DFT-r2SCAN predicts that a defect pair of germanium at the aluminum position and interstitial nitrogen (Ge(Al)–N(i)) in aluminum nitride (Cs geometry, charge q = 0) has a nitrogen–nitrogen bond distance in the defect centre of 1.476 Å and a total spin moment m_spin of 0 μ_B.
PBEsol at r2SCAN's lattice gives a defect pair of germanium at the gallium position and interstitial nitrogen (Ge(Ga)–N(i)) in gallium(III) nitride (+1 charge state, slightly distorted from Cs to C1 symmetry) a nitrogen–nitrogen bond distance in the defect centre of 1.336 Å.